Simulation summary

Ge1 Hf3 O8 (space group I-42m) was studied in r2SCAN, where its r²SCAN adhesion energy per unit area on silver (001) equals 0.30 J m⁻².

Within r2SCAN, the (10-10) surface plane of Ga1 Sn3 Zr5 (space group P6$_{3}$/mcm) is found to have a γ$_{surf}$ of 1.45 J m⁻².

the cubic V(100)/tetragonal Sr$_{2}$TiO$_{4}$(001) interface, lattice match 2 was studied in r2SCAN+rVV10, where its shortest nearest-neighbor distance across the interface equals 1.86 Å and its interface dipole potential equals 2.87 eV.

Within r2SCAN+rVV10 with HSE06 band edges, P2/c GdTaO4(001) on P63mc ZnO(11-20) (remark: 4f levels left out) is found to have a band offset VBM(GdTaO$_{4}$) − VBM(ZnO) of -0.670 eV and a band offset CBM(GdTaO$_{4}$) − CBM(ZnO) of 2.41 eV.